LDA gives ZrNbC (space group R3m, #160) a density of states within about 0.2 eV of the Fermi energy of 0.669 states/eV per atom and an average vF of 3.817 10⁵ m/s.